Simulation summary

| formula | space group | case | theory | remark | result |
|---|---|---|---|---|---|
| corundum (Al2O3) | - | complex formed by the Al vacancy and a Mg-on-Al substitution | PBE0 | Mg_Al–v_Al(+1) can rearrange into a lower defect; the host may rearrange around Mg_Al–v_Al(+1); Mg_Al–v_Al(0) can rearrange into a lower defect; Mg_Al–v_Al can rearrange into a lower defect | donor level (+/0) above Ev 1.47 eV |
| β-Nb2C(10-11) surface | No. 162 | outermost layer Nb, subsurface Nb and C | DFT-r2SCAN | - | work function 3.1 eV |
| MgSiP0.233As1.767 | I-42d | random alloy | DFT-r2SCAN | - | average Mg–P bond length 2.56 Å; average Mg–As bond length 2.61 Å; average Si–P bond length 2.27 Å; average Si–As bond length 2.36 Å |
| VS(10-12) surface | No. 194 | outermost layer S, subsurface 2 V, from the bulk band edges | DFT-HSE06 | - | CBM depth below vacuum 2.3 eV |
| CuAlGeS4 | I-4 | N on S's site | DFT-HSE06 | - | acceptor level (0/−) above Ev 1.08 eV; acceptor level (0/−) below Ec 1.89 eV |
| Cu4NiSi2S7(1-21) surface | No. 1 | outermost layer 2 S (out of 7 S), subsurface Cu4NiSi2, from the bulk band edges | DFT-r2SCAN | - | VBM depth below vacuum 6.6 eV |
| BaZn3Sn4O12 | No. 204 | O vacancy | DFT-HSE06 | further charges may be stable | transition level (2+/0) above Ev 2.68 eV; transition level (2+/0) below Ec 0.27 eV |
| InSbSe3(103) surface | No. 62 | outermost layer half a plane of Se, subsurface Se, In, Sb, Se, Sb, InSe, half a plane of Se and Se, from the bulk band edges | r²SCAN+rVV10 | - | VBM depth below vacuum 5.9 eV |